Calculated properties

amorphous InGaZnO4 (cooled at 3 K/ps), O atom (bonded to 2 In and 2 Zn; 3.05 Å from the defect) at an O vacancy holding one H (charge +1; as H on metal; the missing O was bonded to 2 In and 1 Ga; nearest metals Ga at 1.8 Å, In at 2.0 Å, In at 2.4 Å, Zn at 3.2 Å and Zn at 3.3 Å) by r²SCAN (remark: not checked against measurements; a learned potential made the glass; without the cell's charged background, about 0.2 eV higher per unit of positive charge; with the core hole its sign may differ) => initial-state chemical shift of the O 1s binding energy from its mean in the defect-free film 0.45 eV, defect-induced initial-state shift in the O 1s binding energy of the same atom 0.09 eV